Calculated properties

WHfS5 (space group I4mm, #107)
functional: DFT (PBE)
average volume per atom: 35.0 Å^3/atom